compound & symmetry & method & remark & result & measured \\
\hline
tetragonal LuInGa$_2$N$_4$ & I$\bar{4}$ & PET-MAD-S 1.6 (machine-learned potential) & - & elastic constant C44 98.61 GPa; Poisson's ratio (Hill average) 0.323; longitudinal speed of sound in a polycrystal 5.661 km/s; transverse speed of sound in a polycrystal 2.896 km/s; elastic Debye temperature 405.8 K & - \\
tetragonal lead metatantalate & P4/mmm & MACE-MPA-0 (machine-learned potential) & - & elastic constant C44 59.71 GPa; Poisson's ratio (Hill average) 0.312; longitudinal speed of sound in a polycrystal 5.960 km/s; transverse speed of sound in a polycrystal 3.117 km/s; elastic Debye temperature 427.7 K & - \\
tetragonal Ag$_2$YGaSe$_4$ & I$\bar{4}$ & PET-MAD-S 1.6 (machine-learned potential) & - & elastic constant C44 10.61 GPa; Poisson's ratio (Hill average) 0.417; longitudinal speed of sound in a polycrystal 3.445 km/s; transverse speed of sound in a polycrystal 1.301 km/s; elastic Debye temperature 145.5 K & - \\
Hg5S2SeTe2 & I-4m2 & Stillinger-Weber (force field) & - & elastic constant C44 21.90 GPa; Poisson's ratio (Hill average) 0.352; longitudinal speed of sound in a polycrystal 3.021 km/s; transverse speed of sound in a polycrystal 1.442 km/s; elastic Debye temperature 157.4 K & - \\
tetragonal Pt$_4$Pb & I4/m & PET-MAD-S 1.6 (machine-learned potential) & - & elastic constant C44 39.74 GPa; Poisson's ratio (Hill average) 0.420; longitudinal speed of sound in a polycrystal 3.284 km/s; transverse speed of sound in a polycrystal 1.219 km/s; elastic Debye temperature 160.3 K & - \\
FeGa & P6/mmm & HISS & doubtful & elastic constant C44 31.01 GPa; Poisson's ratio (Hill average) 0.240; longitudinal speed of sound in a polycrystal 5.127 km/s; transverse speed of sound in a polycrystal 2.997 km/s; elastic Debye temperature 393.0 K & - \\
HfVN2 & P-6 & PET-MAD-S 1.6 (machine-learned potential) & - & elastic constant C44 130.6 GPa; Poisson's ratio (Hill average) 0.227; longitudinal speed of sound in a polycrystal 6.971 km/s; transverse speed of sound in a polycrystal 4.141 km/s; elastic Debye temperature 629.2 K & - \\
Tl2Ga2AlN5 & R3m & PET-OMAD-S (machine-learned potential) & - & elastic constant C44 46.61 GPa; Poisson's ratio (Hill average) 0.313; longitudinal speed of sound in a polycrystal 5.306 km/s; transverse speed of sound in a polycrystal 2.770 km/s; elastic Debye temperature 388.7 K & - \\
rhombohedral Ni$_3$Zn$_3$Ga & R$\bar{3}$m & DFT-PBEsol & - & elastic constant C44 43.34 GPa; Poisson's ratio (Hill average) 0.348; longitudinal speed of sound in a polycrystal 5.104 km/s; transverse speed of sound in a polycrystal 2.466 km/s; elastic Debye temperature 352.6 K & - \\
tetragonal La$_6$Zn$_4$AlSn & I4/mmm & SevenNet-l3i5 (machine-learned potential) & - & elastic constant C44 26.12 GPa; Poisson's ratio (Hill average) 0.355; longitudinal speed of sound in a polycrystal 3.255 km/s; transverse speed of sound in a polycrystal 1.545 km/s; elastic Debye temperature 171.2 K & - \\
rhombohedral scandium aluminate & R3c & MACE-MPA-0 (machine-learned potential) & - & elastic constant C44 101.5 GPa; highest zone-centre vibration of the computed cell 693.8 cm⁻¹; Poisson's ratio (Hill average) 0.260; longitudinal speed of sound in a polycrystal 8.927 km/s; transverse speed of sound in a polycrystal 5.085 km/s; elastic Debye temperature 780.6 K & ScAlO3 (perovskite, Pnma): longitudinal speed of sound 10.08 km/s (isotropic aggregate), transverse speed of sound 5.72 km/s (isotropic aggregate value) \\
cubic MgHfIrZn & F$\bar{4}$3m & DFT-HSE06 & - & elastic constant C44 83.84 GPa; Poisson's ratio (Hill average) 0.333; longitudinal speed of sound in a polycrystal 4.300 km/s; transverse speed of sound in a polycrystal 2.150 km/s; elastic Debye temperature 281.4 K & - \\
ScAg5Si & P4/mmm & MACE-MPA-0 (machine-learned potential) & - & elastic constant C44 23.72 GPa; Poisson's ratio (Hill average) 0.369; longitudinal speed of sound in a polycrystal 3.658 km/s; transverse speed of sound in a polycrystal 1.669 km/s; elastic Debye temperature 211.2 K & - \\
tetragonal Hf$_4$Pd & I4/mmm & PET-MAD-S 1.6 (machine-learned potential) & - & elastic constant C44 68.53 GPa; Poisson's ratio (Hill average) 0.312; longitudinal speed of sound in a polycrystal 3.362 km/s; transverse speed of sound in a polycrystal 1.758 km/s; elastic Debye temperature 213.6 K & - \\
hexagonal Ta$_4$Ni$_3$ & P6/mmm & EAM (force field) & - & elastic constant C44 15.21 GPa; Poisson's ratio (Hill average) 0.375; longitudinal speed of sound in a polycrystal 3.712 km/s; transverse speed of sound in a polycrystal 1.660 km/s; elastic Debye temperature 227.4 K & - \\
BaCuZnIn & R3m & SevenNet-0 (machine-learned potential) & - & elastic constant C44 11.26 GPa; Poisson's ratio (Hill average) 0.379; longitudinal speed of sound in a polycrystal 2.892 km/s; transverse speed of sound in a polycrystal 1.278 km/s; elastic Debye temperature 143.9 K & - \\
tetragonal Sc$_2$PdCu$_2$ & I4/mmm & SevenNet-l3i5 (machine-learned potential) & - & elastic constant C44 28.68 GPa; Poisson's ratio (Hill average) 0.395; longitudinal speed of sound in a polycrystal 4.772 km/s; transverse speed of sound in a polycrystal 1.989 km/s; elastic Debye temperature 263.5 K & - \\
hexagonal BaAg$_2$Sn$_3$ & P6/mmm & DFT-PBEsol & - & elastic constant C44 12.31 GPa; Drude plasma energy (mean over directions) 6.582 eV; Drude plasma energy (in the basal plane) 6.672 eV; Drude plasma energy (along c) 6.398 eV; resistivity times mean free path, ρλ (mean over directions) 12.29 10⁻¹⁶ Ω m²; resistivity times mean free path, ρλ (in the basal plane) 11.92 10⁻¹⁶ Ω m² & - \\
tetragonal Si$_3$Ge$_2$Sn & I$\bar{4}$m2 & PET-MAD-S 1.6 (machine-learned potential) & - & elastic constant C44 51.06 GPa; Poisson's ratio (Hill average) 0.257; Vickers hardness (empirical estimate) 6.229 GPa; longitudinal speed of sound in a polycrystal 5.505 km/s; transverse speed of sound in a polycrystal 3.150 km/s; elastic Debye temperature 365.4 K & - \\
HgMg2S2Se & R3m & PET-OMAD-S (machine-learned potential) & - & elastic constant C44 14.70 GPa; Poisson's ratio (Hill average) 0.367; longitudinal speed of sound in a polycrystal 4.071 km/s; transverse speed of sound in a polycrystal 1.866 km/s; elastic Debye temperature 215.4 K & - \\
rhombohedral LuScIn$_2$N$_4$ & R$\bar{3}$m & PET-OMat-S+D3(BJ) (machine-learned potential) & - & elastic constant C44 79.31 GPa; Poisson's ratio (Hill average) 0.271; longitudinal speed of sound in a polycrystal 6.096 km/s; transverse speed of sound in a polycrystal 3.417 km/s; elastic Debye temperature 488.8 K & - \\
LiSrCuF6 & P312 & DFT (LDA) & - & elastic constant C44 47.27 GPa; largest spin moment on one atom 1.037 μB; Poisson's ratio (Hill average) 0.341; longitudinal speed of sound in a polycrystal 5.200 km/s; transverse speed of sound in a polycrystal 2.553 km/s; elastic Debye temperature 369.9 K & - \\
rhombohedral CdGa$_4$Bi$_4$Te & R3m & MACE-MPA-0 (machine-learned potential) & - & elastic constant C44 12.68 GPa; Poisson's ratio (Hill average) 0.327; longitudinal speed of sound in a polycrystal 2.986 km/s; transverse speed of sound in a polycrystal 1.515 km/s; elastic Debye temperature 157.2 K & - \\
tetragonal MgNb$_2$Rh$_3$ & P4/mmm & PET-OMat-S (machine-learned potential) & - & elastic constant C44 78.70 GPa; Poisson's ratio (Hill average) 0.335 & - \\